trigonal Cd6SrBa2N6 (No. 162); HSE06; calculated E_g 0.63 eV
(010) orthorhombic Rh2SrB2 surface (No. 70), 7.0 Å film; PBEsol+DMFT; calculated E_g 0.00 eV
LaCoBN (P4/nmm), (100) surface, 5.5 Å film; HSE06; calculated E_g 0.00 eV
monoclinic W2S3Te (No. 12); GW (G0W0@r²SCAN); calculated E_g 1.06 eV
(110) cubic CaSrGe surface (No. 216), 7.8 Å film; PBEsol; calculated E_g 0.00 eV
SrAuAg (Pnma); HISS; calculated E_g 0.00 eV
Nb2PtGa3 (P63/mmc); HSE06; calculated E_g 0.00 eV
Hf2N2Se (Immm); HSE06; calculated E_g 2.94 eV